First-principles data

[ωB97M-V without VV10//ωB97X-D3(BJ)] gaseous Zr(OMe)4(NHMe2), name: (dimethylamine)tetramethoxozirconium (remark: not checked against measurements): static electronic polarizability (α_xx + α_yy + α_zz)/3 = 21.9 Å^3